Task: estimate the PBE result for PbSi4C4Sn (Imm2).
Answer: density of electronic states g(E) within roughly 0.2 eV on either side of the Fermi level 0.171 states/eV per atom

Q: What does r2SCAN give for MoReS₂Se₂ (P3m1)?
A: The density of electronic states g(E) within roughly 0.2 eV on either side of the Fermi level is 0.471 states/eV per atom.

Q: What does PBE give for Nb3Co2NiSi3 (P3m1) (on the lattice of V3Co2NiSi3)?
A: The density of electronic states g(E) within roughly 0.2 eV on either side of the Fermi level is 0.510 states/eV per atom.

Q: What does r²SCAN+SOC give for ThRh3 (Pm-3m)?
A: The density of electronic states g(E) within roughly 0.2 eV on either side of the Fermi level is 0.836 states/eV per atom and the mean carrier speed at the Fermi energy is 4.539 10⁵ m/s.

Task: estimate the PBE result for FePd₂Pt (Pmmm).
Answer: density of electronic states g(E) within roughly 0.2 eV on either side of the Fermi level 0.920 states/eV per atom, mean carrier speed at the Fermi energy 3.316 10⁵ m/s, spin polarization near E_F -31.33 % and largest single-site spin moment (m_max) 3.073 μB

Task: estimate the LDA result for Mn₂NiAuSb₂ (R3m) (P = 8 GPa).
Answer: density of electronic states g(E) within roughly 0.2 eV on either side of the Fermi level 0.412 states/eV per atom, spin polarization near E_F -10.85 % and largest single-site spin moment (m_max) 3.678 μB

Task: estimate the r2SCAN result for tetragonal WSi₂ (ε = +2% along [001], all other strain components zero).
Answer: density of electronic states g(E) within roughly 0.2 eV on either side of the Fermi level 0.077 states/eV per atom

Task: estimate the r²SCAN+rVV10 result for WReTe4 (P-6m2) (at 0.5 GPa).
Answer: density of electronic states g(E) within roughly 0.2 eV on either side of the Fermi level 0.301 states/eV per atom, spin polarization near E_F 78.57 % and largest single-site spin moment (m_max) 1.024 μB

Q: What does PBEsol give for TaNbN₂ (Imm2) (-3% equibiaxial strain in (100), other strain components zero)?
A: The density of electronic states g(E) within roughly 0.2 eV on either side of the Fermi level is 0.082 states/eV per atom, the strain energy E_s is 57.75 meV/atom and the half-trace of the in-plane stress tensor (compression negative) is -30.61 GPa.

Q: What does PBEsol give for NbTiCo₄ (F4̄3m)?
A: The density of electronic states g(E) within roughly 0.2 eV on either side of the Fermi level is 1.499 states/eV per atom, the spin polarization near E_F is -1.30 % and the largest single-site spin moment (m_max) is 0.117 μB.

Task: estimate the PBE result for MnAgAl₄ (I4/mmm).
Answer: density of electronic states g(E) within roughly 0.2 eV on either side of the Fermi level 0.393 states/eV per atom and largest single-site spin moment (m_max) 1.433 μB

Task: estimate the LDA result for TiSe2 (P42/nmc) (on the lattice of ZrSe2) (remark: doubtful).
Answer: density of electronic states g(E) within roughly 0.2 eV on either side of the Fermi level 0.336 states/eV per atom